DFT results

crystal & symmetry & method & result \\
\hline
LiScPb2O6 & #146 & MACE-MPA-0 (machine-learned potential) & lowest zone-centre optic mode frequency (negative when imaginary) 107.0 cm⁻¹ \\
Ta2MoCo6Al3 & #123 & LDA & density of states N(E) averaged over approximately EF ± 0.4 eV 0.693 states/eV per atom \\